Computed values

At the DFT-r2SCAN level, LaMgAg (space group No. 189) shows a cell volume per atom of 26.3 Å^3/atom.
At the DFT-r2SCAN level, NaPt2Ga2 (space group No. 127) shows a cell volume per atom of 16.1 Å^3/atom.
According to DFT-r2SCAN, AgIn12Sn6 (space group R-3) has a cell volume per atom of 26.4 Å^3/atom.
According to DFT-r2SCAN, YGeS (space group P4/nmm) has a cell volume per atom of 20.9 Å^3/atom.
According to DFT-r2SCAN, Y3MnFe8 (space group No. 160) has a cell volume per atom of 15.8 Å^3/atom.
At the r2SCAN+rVV10 level, PtInTe4 (space group No. 12) shows a cell volume per atom of 27.7 Å^3/atom.
At the DFT-r2SCAN level, KBeCmF6 (space group No. 11) shows a cell volume per atom of 14.0 Å^3/atom.
According to DFT-r2SCAN, HfCuAgZn (space group No. 216) has a cell volume per atom of 15.9 Å^3/atom.